double perovskite Ca₂FeOsO₆
functional: r2SCAN
max. atomic spin moment m_s: 4.040 μB

V3CrMn [Cmcm], (001) surface, 6.1 Å film
functional: r2SCAN
average DOS within approximately ±0.2 eV of the Fermi level: 1.085 states/eV per atom

1T-Li₂NiO₂
functional: LDA+U+SOC
net magnetization: 0.4 μB/atom

Sc₂S₃ (100) surface [Fddd], 3.7 Å slab
functional: HSEsol
calculated E_gap: 2.9 eV
observed: bulk Sc2S3 (Fddd): band gap = 2.8 eV

Hf3Ir2RhAl3 [P-62m], (10-10) surface, 6.2 Å film
functional: PBEsol
surface energy γ: 2.4 J m⁻²

MnFeAs [F-43m], (110) surface, 3.8 Å film
functional: PBEsol+DMFT
long-time d-shell moment in the paramagnet (maximum over sites): 3.104 μB
largest instantaneous d-shell magnetic moment: 3.387 μB

Ba₃Pd₄Zn₄ [I-43m]
functional: MACE-MPA-0 (machine-learned potential)
Voigt–Reuss–Hill shear modulus: 17.48 GPa
Hill-averaged Young's modulus: 46.67 GPa
elastic constant C11: 74.41 GPa
elastic constant C12: 33.41 GPa
elastic constant C44: 15.71 GPa
ν_H: 0.335

CuAsTe₃ [Cmc2₁]
functional: MACE-MPA-0 (machine-learned potential)
remark: doubtful: the cell is unstable against strain in DFT
Voigt–Reuss–Hill shear modulus: 11.18 GPa
Hill-averaged Young's modulus: 30.96 GPa
ν_H: 0.384
longitudinal sound speed in the polycrystalline material: 3.151 km s⁻¹
speed of sound (shear waves, polycrystal): 1.366 km s⁻¹
elastic-constant Debye temperature T_D: 149.7 K